* alpha-GaN, ruthenium at the gallium position, charge -1, spin 2, about Cs symmetry, nucleus: Ga with 4 N at 1.95 Å, 5.22 Å from the atom with the most spin: PBEsol on HSE06 geometries (remark: the ground state is unsure) e²qQ/h for ⁶⁹Ga -0.73 MHz, local spin population from Voronoi analysis 0.004 electrons